Simulation summary

HSE06-D3(BJ)//r²SCAN+rVV10 gives the reaction [C5H7O2]* + Mo(cht)(CO)3 → [C5H7O2]Mo(cht)(CO)2* + CO (Mo(cht)(CO)3 = tricarbonyl(cycloheptatriene)molybdenum) at a full inhibitor layer of acetylacetone (enol) (bound by Hacac + NH2* → C5H7O2* + NH3; 3.4 per nm²) on a-Si3N4 with 4.3 NH2/nm² and 4.3 NH/nm² (1.16 nm² supercell) (remark: not checked against measurements; its edge-sharing tetrahedra may be unusually reactive; one patch of a glass that a learned potential made; the slab has a lower form) a reaction energy before product desorption, relative to the separated reactants of 0.38 eV and an E(separated products) − E(separated reactants) of 0.57 eV.

optB88-vdW//rev-vdW-DF2 predicts that the reaction CCC* → C2* + C* on Ru/Si-terminated CsCl-type RuSi(110) (remark: not checked against measurements) has a ΔE_rxn (species adsorbed separately) of 0.12 eV.

r²SCAN+rVV10//rev-vdW-DF2 gives CH3NHCH2CH2N(CH3)CH3* → CH3N(CH3)CH2CH2NCH3* + H* on Ni/Si-terminated NiSi(111) (remark: not checked against measurements) a ΔE_rxn (species adsorbed separately) of -0.72 eV.

optB88-vdW//rev-vdW-DF2 gives CH3N* → CH3* + N* on Ru(0001) (remark: not checked against measurements) a ΔE_rxn (species adsorbed separately) of -0.13 eV.

optB88-vdW//r²SCAN+rVV10 gives the reaction Ru(EtCp)(NC4H4) → C11H12NRu* + H* (by C-H scission; Ru(EtCp)(NC4H4) = (ethylcyclopentadienyl)(pyrrolyl)ruthenium) on clean Cu(111) (0.88 nm² supercell) (remark: not checked against measurements) a reaction energy from the separated reactants to the adsorbed products, with the surface annealed of -0.88 eV.

RPBE//rev-vdW-DF2 gives the reaction Al(C2H5)3I* → Al(C2H5)2I* + C2H5* on Al-terminated Al3Ta(110) (remark: this method puts whole depositions too far uphill) a ΔE_rxn (species adsorbed separately) of -0.40 eV.

rev-vdW-DF2//r²SCAN+rVV10 gives the reaction Ru(tmm)(CO)3 → Ru(tmm)(CO)2* + CO (Ru(tmm)(CO)3 = tricarbonyl(trimethylenemethane)ruthenium) at a full inhibitor layer of aniline (bound by aniline + OH* → C6H6N* + H2O; 2.7 per nm²), less one molecule per cell, on a-TiO2 slab with 4.1 surface OH per nm² (1.46 nm² supercell) (remark: not checked against measurements; one patch of a glass that a learned potential made) a reaction energy before product desorption, relative to the separated reactants of 0.25 eV and an E(separated products) − E(separated reactants) of 0.57 eV.

rev-vdW-DF2 predicts that the reaction MoO(OH)Cl2* → MoO2Cl2* + H* on Mo(110) (remark: this method puts whole depositions too far uphill) has a ΔE_rxn (species adsorbed separately) of -1.04 eV.

rev-vdW-DF2 gives the reaction Mo((CH3)3CN)2(NH3)* → Mo((CH3)3CN)(NH3)* + (CH3)3CN* on Mo/N-terminated β-Mo2N(001) (remark: this method puts whole depositions too far uphill; the program warned about an electronic state) a ΔE_rxn (species adsorbed separately) of 0.51 eV.

HSE06-D3(BJ)//r²SCAN+rVV10 predicts that the reaction O-H* + SiH2(NEt2)2 → O-SiH2(NEt2)* + HNEt2 (SiH2(NEt2)2 = bis(diethylamino)silane) at a full inhibitor layer of (dimethylamino)trimethylsilane (bound by SiMe3(NMe2) + H* → SiC3H9* + C2H7N; 0.7 per nm²) on methylated amorphous SiO2 with 2.8 × 10¹⁴ Si-CH3/cm² and 1.4 × 10¹⁴ OH/cm² (SiOCH model) (1.45 nm² supercell) (remark: not checked against measurements; one patch of a glass that a learned potential made; the slab may have a lower form) has an E(separated products) − E(separated reactants) of -0.43 eV.

r²SCAN+rVV10//rev-vdW-DF2 predicts that H loss from adsorbed Co(CH2CHCH2) to give Co(CH2CHCH)* and H* on the Co/Si termination of CoSi(100) in the presence of preadsorbed Si (15.4 atoms nm⁻²) (surface cell area 1.17 nm²) (remark: this method puts whole depositions too far uphill; the surface itself rearranges; the layer rearranges into a higher form than its reference, and a lower one may exist; the slab's lower magnetic state isn't used) has a ΔE_rxn (species adsorbed separately) of -0.18 eV.

rev-vdW-DF2//r²SCAN+rVV10 gives the reaction CoCp(CO)2 → C7H4CoO2* + H* (by C-H scission; CoCp(CO)2 = dicarbonyl(cyclopentadienyl)cobalt) on clean W(110) (1.13 nm² supercell) (remark: not checked against measurements) a reaction energy before product desorption, relative to the separated reactants of -4.59 eV.

rev-vdW-DF2 predicts that the reaction AlCpCl* → Al(Cp)* + Cl* on Al/Sc-terminated Al3Sc(111) (remark: this method puts whole depositions too far uphill) has a ΔE_rxn (species adsorbed separately) of -0.07 eV.

RPBE//r²SCAN+rVV10 gives the reaction O-H* + O-SiH2Cl* → (O)2SiH2* + HCl (later ligand exchange; following O-H* + SiH2Cl2 → O-SiH2Cl* + HCl; the grafted Si is bonded to one O of the surface) on amorphous InGaZnO4 with an areal OH density of 6.9 groups/nm² (1.16 nm² surface cell) (remark: not checked against measurements; may be largely strain; one patch of a glass that a learned potential made) a reaction energy ΔEr to the isolated products of 0.27 eV, an E_rxn, adsorbed final state, no desorption of 0.47 eV and a desorption energy E_des (gaseous product) of -0.20 eV.

HSE06-D3(BJ)//r²SCAN+rVV10 predicts that the etch step F(g) → F (on its neighbour Si), with the surface's Si-Si parted (the first reaction of F• near the Si-Si back bond of (*Si)2SiCl2; once the site has reacted with 1 Cl2) on Cl-terminated Si(111) with one Cl per top-layer Si atom (1.15 nm² surface cell) (remark: not checked against measurements; an adsorbed atom starts beneath the surface; includes the strain of a crowded layer) has a ΔE_rxn (separated reactants → product) of -3.15 eV.

r²SCAN+rVV10//rev-vdW-DF2 predicts that the Ir(111) surface reaction H* + AlF* → HF* + Al* (remark: this method puts whole depositions too far uphill) has a ΔE_rxn (species adsorbed separately) of 2.66 eV.